Relaxed structures from a DFT study of N on O's site near the interface of Al2O3 on GaN(0001)

They can include metastable forms and reference structures, such as a clean host or a free molecule. Learned potentials proposed many of the starting structures, and made any amorphous part.

A periodic cell (Al104Ga150H8N151O157, charge +2, net moment 1 μB), relaxed in HSE06:
570
Lattice="11.037 11.47 0 -11.92 11.47 0 -0.3313 -0.3754 23.6772" pbc="T T T"
N 2.101 15.47 0.05
N -4.04 16.973 0.035
N 0.374 21.559 0.023
N 2.55 4.004 0.077
N -3.595 5.483 0.07
N -4.497 8.574 0.133
N 6.972 8.559 0.145
N 0.787 10.04 0.113
N -3.167 13.935 0.142
N 8.319 13.915 0.139
N -0.947 16.254 0.12
N 4.32 17.755 0.148
N 0.357 1.68 0.201
N -0.502 4.752 0.167
N 4.763 6.275 0.179
N -7.55 9.37 0.168
N 3.906 9.372 0.186
N 6.102 11.641 0.229
N -5.361 11.651 0.237
N -0.102 13.149 0.219
N 1.259 18.535 0.241
N 1.694 7.049 0.287
N -1.434 7.797 0.346
N -2.309 10.888 0.327
N 9.173 10.886 0.27
N -1.857 19.304 0.27
Ga -8.914 10.632 0.734
Ga 4.724 12.945 0.675
Ga -6.743 12.963 0.678
Ga -9.742 13.663 0.703
Ga 1.711 13.677 0.717
Ga -4.555 15.223 0.694
Ga 6.933 15.196 0.697
Ga 3.88 15.959 0.741
Ga -0.982 2.983 0.808
Ga 1.248 5.222 0.829
Ga -1.884 5.967 0.849
Ga -4.905 6.761 0.763
Ga 3.491 7.572 0.834
Ga -5.795 9.838 0.828
Ga 5.678 9.825 0.83
Ga 2.545 10.616 0.764
Ga -0.503 11.33 0.848
Ga -1.434 14.487 0.795
Ga -7.592 15.943 0.758
Ga 0.799 16.72 0.795
Ga -2.327 17.482 0.798
Ga -5.348 18.225 0.775
Ga 3.051 19.056 0.811
Ga -0.085 19.831 0.823
Ga -0.935 22.802 0.797
Ga 0.338 8.311 0.902
Ga -2.785 9.073 0.912
Ga 8.701 9.082 0.873
Ga -3.612 12.208 0.878
Ga 7.871 12.186 0.858
N 2.122 2.201 2.673
N -0.97 2.962 2.746
N 4.315 4.494 2.717
N -4.941 6.791 2.722
N 6.539 6.791 2.73
N -8.928 10.624 2.697
N 2.544 10.625 2.715
N -6.726 12.918 2.665
N 4.742 12.912 2.653
N 1.675 13.677 2.673
N -1.412 14.448 2.735
N -4.517 15.207 2.683
N 6.954 15.193 2.68
N 3.87 15.965 2.696
N 0.796 16.735 2.733
N -2.299 17.49 2.745
N 3.003 19.038 2.744
N -0.958 22.841 2.736
N 1.238 5.255 2.764
N -1.861 6.001 2.785
N 3.442 7.565 2.764
N 0.356 8.318 2.815
N -2.752 9.089 2.827
N 8.73 9.091 2.794
N -5.823 9.858 2.76
N 5.651 9.855 2.759
N -0.518 11.375 2.772
N -3.626 12.167 2.795
N 7.85 12.156 2.778
N -0.08 19.802 2.756
Ga -8.479 12.406 3.342
Ga 2.992 12.409 3.348
Ga -6.273 14.69 3.34
Ga 5.196 14.686 3.331
Ga 0.367 1.689 3.367
Ga 2.562 3.97 3.372
Ga -0.526 4.739 3.409
Ga -3.642 5.496 3.369
Ga 4.772 6.275 3.363
Ga 1.685 7.033 3.417
Ga -1.424 7.793 3.417
Ga -4.524 8.569 3.413
Ga 6.965 8.571 3.403
Ga -7.603 9.36 3.369
Ga 3.876 9.357 3.38
Ga 0.801 10.107 3.422
Ga -2.3 10.884 3.418
Ga 9.188 10.88 3.396
Ga -5.41 11.659 3.374
Ga 6.069 11.654 3.367
Ga -0.084 13.174 3.374
Ga 8.288 13.947 3.379
Ga -3.19 13.962 3.385
Ga 2.114 15.453 3.361
Ga -0.971 16.228 3.389
Ga -4.071 16.976 3.365
Ga 4.326 17.748 3.351
Ga 1.238 18.519 3.387
Ga -1.854 19.277 3.385
Ga 0.364 21.582 3.395
N 0.351 1.689 5.32
N 2.545 3.979 5.327
N -3.639 5.513 5.317
N 4.762 6.291 5.314
N 6.968 8.59 5.342
N -7.612 9.355 5.318
N 3.867 9.356 5.324
N 9.185 10.88 5.34
N -5.405 11.652 5.319
N 6.074 11.653 5.312
N -8.494 12.404 5.301
N 2.981 12.407 5.3
N -0.095 13.165 5.323
N -3.183 13.943 5.336
N 8.294 13.939 5.328
N -6.276 14.696 5.298
N 5.195 14.692 5.286
N 2.098 15.454 5.314
N -0.978 16.222 5.339
N -4.07 16.99 5.314
N 4.314 17.757 5.303
N 1.223 18.513 5.333
N -1.857 19.279 5.333
N 0.345 21.574 5.337
N -0.534 4.745 5.354
N 1.669 7.036 5.355
N -1.421 7.803 5.357
N -4.52 8.586 5.351
N 0.785 10.103 5.356
N -2.299 10.881 5.358
Ga 4.318 4.501 5.931
Ga -6.734 12.919 5.949
Ga 4.743 12.918 5.947
Ga 3.872 15.969 5.924
Ga 2.99 19.036 5.947
Ga -0.087 -0.089 5.986
Ga 2.107 2.197 5.976
Ga -0.972 2.956 5.976
Ga 1.228 5.254 5.994
Ga -1.874 6.016 5.968
Ga -4.957 6.793 5.952
Ga 6.532 6.799 5.951
Ga 3.436 7.567 5.958
Ga 0.346 8.315 5.99
Ga -2.741 9.089 5.977
Ga 8.746 9.092 5.972
Ga -5.85 9.872 5.962
Ga 5.636 9.87 5.956
Ga -8.934 10.626 5.97
Ga 2.547 10.63 5.974
Ga -0.531 11.386 5.992
Ga 7.847 12.149 5.957
Ga -3.639 12.153 5.968
Ga 1.662 13.672 5.974
Ga -1.413 14.437 5.98
Ga -4.516 15.213 5.958
Ga 6.957 15.202 5.951
Ga 0.782 16.733 5.982
Ga -2.31 17.498 5.965
Ga -0.098 19.792 5.98
N 2.093 2.199 7.937
N -0.97 2.951 7.933
N -4.081 3.735 7.899
N 4.31 4.517 7.875
N -1.884 6.015 7.915
N -4.955 6.813 7.895
N 6.535 6.822 7.894
N -8.059 7.571 7.896
N 3.422 7.577 7.905
N 0.344 8.307 7.938
N -2.73 9.088 7.922
N 8.758 9.094 7.921
N -5.859 9.887 7.909
N 5.628 9.884 7.899
N -8.951 10.625 7.919
N 2.529 10.632 7.916
N -12 11.372 7.939
N -0.523 11.374 7.943
N -3.645 12.141 7.919
N 7.849 12.143 7.906
N -6.751 12.924 7.895
N 4.727 12.922 7.892
N 1.648 13.67 7.931
N -1.411 14.424 7.94
N -4.518 15.217 7.909
N 3.864 15.978 7.867
N -2.322 17.496 7.914
N -0.103 19.786 7.933
N 1.212 5.258 7.961
N 0.766 16.732 7.951
Ga -2.751 2.455 8.534
Ga 2.567 3.981 8.535
Ga -3.653 5.522 8.543
Ga -6.726 6.293 8.489
Ga 4.766 6.308 8.49
Ga -4.519 8.617 8.508
Ga 6.972 8.623 8.515
Ga -7.624 9.359 8.538
Ga 3.861 9.371 8.533
Ga 6.07 11.675 8.54
Ga -3.195 13.925 8.533
Ga -6.297 14.705 8.508
Ga 5.18 14.701 8.51
Ga 2.119 15.451 8.53
Ga 0.336 1.668 8.608
Ga -0.58 4.744 8.565
Ga 1.674 7.052 8.573
Ga -1.421 7.788 8.561
Ga -10.696 10.085 8.605
Ga 0.788 10.081 8.594
Ga -2.296 10.88 8.557
Ga 9.188 10.883 8.57
Ga -5.426 11.676 8.567
Ga -8.499 12.395 8.572
Ga 2.976 12.401 8.575
Ga -0.102 13.138 8.616
Ga -1.026 16.223 8.568
Ga -4.087 17.008 8.556
Ga 1.225 18.53 8.562
Ga -1.862 19.264 8.579
N -6.721 6.305 10.418
N 4.773 6.335 10.414
N -4.517 8.668 10.443
N 6.979 8.682 10.448
N -6.31 14.726 10.442
N 5.168 14.719 10.445
N -2.752 2.468 10.472
N 2.594 3.979 10.498
N -0.614 4.745 10.54
N -3.691 5.529 10.503
N -1.421 7.756 10.511
N -7.64 9.365 10.48
N 3.846 9.393 10.47
N -2.278 10.884 10.498
N 9.21 10.898 10.518
N -5.469 11.728 10.526
N 6.052 11.729 10.481
N -8.526 12.386 10.528
N 2.949 12.399 10.531
N -3.2 13.927 10.47
N 2.137 15.451 10.487
N -1.062 16.222 10.543
N -4.125 17.018 10.521
N 1.237 18.508 10.543
N -1.864 19.235 10.536
N 0.324 1.641 10.599
N 1.694 7.02 10.563
N -10.689 10.026 10.572
N 0.799 10.013 10.552
N -0.113 13.101 10.617
Ga 1.21 5.208 11.001
Ga -4.99 6.869 11.043
Ga -2.724 9.108 11.046
Ga -4.543 15.2 11.028
Ga 0.765 16.698 10.977
Ga 2.107 2.202 11.134
Ga -1.018 2.933 11.128
Ga -4.106 3.717 11.055
Ga 4.365 4.574 11.063
Ga 6.498 6.894 11.081
Ga -8.011 7.579 11.077
Ga 3.484 7.609 11.072
Ga 8.765 9.125 11.085
Ga -5.872 9.924 11.075
Ga 5.622 9.946 11.056
Ga -1.464 14.403 11.114
Ga 3.908 16.015 11.076
Ga -1.96 6.023 11.208
Ga 0.329 8.232 11.222
Ga -8.951 10.606 11.201
Ga 2.524 10.617 11.2
Ga -3.655 12.138 11.153
Ga 7.836 12.153 11.163
Ga -6.814 13.01 11.192
Ga 4.705 12.972 11.151
Ga 1.666 13.686 11.171
Ga -0.116 19.717 11.242
Ga -11.998 11.281 11.285
Ga -0.525 11.254 11.252
Ga -2.403 17.506 11.262
H -3.609 12.045 12.684
H 7.889 12.141 12.706
O 1.058 4.958 12.836
O -4.954 7.37 12.82
O 6.554 7.456 12.842
O 0.655 16.546 12.815
O -7.644 7.472 12.89
O 3.89 7.595 12.875
O -2.454 8.946 12.876
O -6.199 9.971 12.893
O 5.309 10.112 12.864
O 6.852 14.817 12.883
O -4.631 14.861 12.854
O -7.132 16.315 12.907
O -2.85 20.476 12.923
O 1.852 2.353 12.976
O -0.27 10.609 13.031
O 4.398 13.262 12.971
O -7.256 13.526 12.982
O 1.412 13.978 13.005
O -1.546 14.52 13.049
O 4.246 16.159 12.955
O -1.075 2.979 13.086
O -2.502 6.127 13.061
O 0.196 7.8 13.121
O -8.93 10.827 13.084
O 2.507 10.857 13.086
O -2.919 17.651 13.125
O -0.697 22.217 13.093
O -0.22 19.358 13.158
Al -3.397 7.672 13.607
Al 0.585 3.451 13.729
Al -6.309 14.857 13.747
Al 0.059 15.093 13.711
Al -3.798 19.195 13.655
Al -6.241 8.358 13.793
Al 5.274 8.514 13.796
Al 5.143 14.7 13.768
Al -2.758 2.889 13.881
Al 4.073 6.155 13.876
Al 0.845 6.342 13.9
Al 4.137 11.078 13.919
Al -3.215 14.423 13.863
Al 3.545 17.507 13.914
Al 0.388 17.882 13.925
Al -0.944 9.16 13.988
Al -7.356 10.862 13.988
Al -1.355 20.712 14.062
Al 1.071 11.049 14.268
Al -10.35 11.165 14.288
Al -8.904 13.825 14.353
Al 2.345 13.851 14.52
O -3.31 12.811 14.639
O 2.455 6.195 14.683
Al -2.122 5.714 14.761
O -4.548 8.604 14.849
O 8.217 12.818 14.788
O -0.754 16.766 14.807
O 1.961 17.66 14.788
O -0.309 5.348 14.883
O 6.965 8.681 14.856
Al -2.6 17.256 14.893
O -6.409 6.813 15.041
O -1.892 7.605 14.989
O -7.248 9.388 15.009
O 4.254 9.551 14.951
O -6.364 11.938 14.984
O -0.11 12.259 14.961
O -7.75 15.083 14.994
O 5.039 6.947 15.095
O 5.093 11.998 15.09
O 3.667 14.948 15.069
O -2.284 19.136 15.105
O 0.455 0.808 15.2
O -2.517 4.055 15.151
O 0.611 9.538 15.229
O -2.089 10.214 15.154
O 9.466 10.301 15.24
Al -1.845 11.946 15.223
O -8.808 12.193 15.178
O 2.61 12.222 15.212
O -5.238 14.484 15.203
O -2.943 15.528 15.168
O 0.28 21.127 15.226
O 1.467 3.125 15.262
O 6.222 14.473 15.253
O 0.848 14.639 15.289
Al 9.742 12.03 15.389
Al -4.896 12.689 15.542
Al 6.594 12.673 15.635
O -4.418 17.447 15.647
O -3.891 6 15.728
Al -3.593 9.696 15.889
Al 7.986 9.675 15.942
Al -5.037 7.308 16.097
Al 6.502 7.378 16.116
Al -3.993 4.258 16.294
Al -4.45 15.722 16.289
Al 2.554 6.541 16.407
Al 0.055 13.429 16.402
O -4.197 11.168 16.532
Al -7.397 12.326 16.487
Al 4.047 12.369 16.544
Al 1.951 17.938 16.54
Al 0.706 2.089 16.603
Al 4.102 9.24 16.626
O 7.26 11.113 16.58
Al -0.65 16.505 16.597
Al -0.115 5.258 16.668
Al -7.429 9.146 16.705
O -1.686 12.905 16.685
Al -7.579 15.437 16.717
O -1.1 1.616 16.795
O 0.819 6.761 16.753
Al -1.979 7.654 16.758
O 2.687 8.241 16.793
Al 0.906 8.746 16.803
Al 3.905 15.391 16.779
O -8.929 8.205 16.871
O -2.219 17.308 16.945
Al 0.542 20.638 16.884
O 0.306 17.855 16.996
Al -2.298 19.095 17.023
O -1.677 5.97 17.14
O 7.982 8.308 17.083
O -3.517 8.393 17.108
O -5.75 12.959 17.177
O -6.156 8.029 17.35
O 5.723 12.94 17.262
O -8.088 13.842 17.29
O 3.212 5.238 17.385
O 5.354 8.149 17.358
O -5.998 16.004 17.364
O 5.495 15.993 17.385
O 2.824 16.689 17.442
O -1.127 20.372 17.436
O 0.191 3.734 17.473
O -0.809 8.759 17.482
O -7.441 10.768 17.464
O 3.929 10.798 17.514
O 3.385 13.835 17.472
O -0.527 14.967 17.459
O 0.922 12.619 17.633
O -2.926 3.885 17.769
O -3.398 15.271 17.769
Al -1.952 2.476 18.03
Al -4.733 11.921 18.049
Al -2.284 13.932 17.952
Al 6.718 11.841 18.095
O -10.412 12.944 18.154
O 1.419 9.716 18.389
O -9.896 9.904 18.456
Al 1.367 11.433 18.68
Al -2.847 16.83 18.683
Al -2.375 5.384 18.78
O -3.339 12.638 18.773
O 8.078 12.658 18.752
Al 5.062 7.713 19.049
Al -8.566 13.815 18.99
O -2.204 18.689 18.991
Al -6.343 7.713 19.093
Al -1.614 20.801 19.114
Al -1.353 8.836 19.158
O -5.453 10.825 19.223
Al -10.356 11.493 19.202
Al 3.078 13.875 19.233
Al -6.01 16.13 19.186
Al 5.519 16.151 19.198
Al 0.376 3.466 19.338
O 5.922 10.8 19.276
O 1.733 15.111 19.333
O -1.043 22.521 19.295
O 2.197 3.701 19.386
Al 2.95 5.343 19.374
O -6.772 6.033 19.442
O 4.653 6.038 19.387
O -1.851 7.155 19.386
O -7.684 8.849 19.395
O 3.712 8.835 19.445
O 8.711 10.137 19.358
Al 4.127 10.645 19.388
Al -7.312 10.684 19.36
O -1.235 13.6 19.42
Al -0.099 14.965 19.351
O -1.183 16.425 19.405
Al 2.513 16.819 19.357
O -0.901 2.241 19.453
O -0.723 4.948 19.5
O 1.655 6.647 19.472
O -2.458 10.216 19.465
O 2.851 12.038 19.544
O 1.277 18.134 19.472
O -8.479 12.09 19.587
Al 1.535 19.949 19.623
Al 1.91 8.45 19.659
Al 9.458 12.001 19.679
O -7.065 14.757 19.677
O -4.366 16.68 19.699
O -3.905 5.194 19.754
Al -4.201 9.762 19.831
Al -2.006 12.051 19.789
O 4.528 14.769 19.767
Al -0.61 18.145 19.776
O 6.48 8.113 19.944
O -4.872 8.177 19.89
Al 7.148 9.68 19.861
Al -0.156 6.587 19.98
O 0.094 8.486 20.143
O 0.184 11.524 20.123
O -0.293 19.984 20.054
O -10.303 11.209 21.123
O 0.572 3.59 21.315
O 3.06 5.167 21.308
O -7.445 10.645 21.309
O 3.913 10.663 21.308
N 0.835 11.177 21.262
O 0.104 15.111 21.278
O 2.649 16.594 21.273
O -9.399 8.684 21.441
O 8.929 12.111 21.412
O 6.343 13.54 21.39
O -5.16 13.568 21.356
O 2.946 13.746 21.404
O 2.015 8.715 21.475
O -2.538 12.123 21.48
O -8.474 13.767 21.545
O -6.101 16.27 21.532
O -1.126 17.786 21.523
O -2.482 3.845 21.617
O -5.632 4.797 21.599
O -4.157 9.794 21.598
O 7.269 9.762 21.628
Al -6.65 14.43 21.567
Al 4.91 14.456 21.641
O -2.934 15.328 21.577
Al -4.303 16.614 21.649
Al -3.847 5.118 21.709
O -0.632 6.268 21.69
O -6.601 7.672 21.685
O 4.821 7.665 21.744
Al -8.72 11.94 21.673
Al 2.68 11.952 21.707
O -3.888 18.403 21.715
O -1.861 20.737 21.718
O -3.473 6.903 21.763
O -1.479 9.174 21.832
Al 1.796 15.134 21.846
Al 0.069 21.078 21.753
Al 2.269 3.649 21.859
Al -4.808 8.108 21.869
Al 6.64 8.078 21.891
Al 0.372 9.413 21.901
Al 7.954 13.594 21.94
Al -1.296 16.002 21.92
Al -0.827 4.453 21.972
Al 4.491 5.912 22.003
Al -7.78 9.029 21.995
Al 3.657 9.018 22.017
Al -3.569 13.633 21.955
Al 4.066 17.392 21.966
Al 8.797 10.478 22.13
Al -2.271 19 22.12
Al -1.868 7.441 22.206
Al -2.67 10.475 22.205
H -0.002 1.296 22.86
H 1.338 6.68 22.948
H 5.826 11.242 22.889
H -5.656 11.256 22.895
H -0.48 12.756 22.88
H 0.921 18.189 22.9
N -8.803 11.986 23.644
N 2.632 11.985 23.636
N 4.819 14.332 23.645
N -6.639 14.347 23.655
